evGW0@r2SCAN run on MgTiRhGa (F-43m) finished: theoretical band gap Eg = 1.21 eV
HSE06 run on Mg2ZnCdIn2 (#115) finished: theoretical band gap Eg = 0.00 eV
HSE06 run on LuZr4 (I4/m) finished: theoretical band gap Eg = 0.00 eV
HSE06 run on YSc2In3N6 (#156) finished: theoretical band gap Eg = 2.22 eV